DFT results

Calculations on PtN2 [Pa-3] with HISS yield a theoretical smallest direct gap of 3.597 eV and a hole mass (harmonic mean over directions) of 0.305 m_e.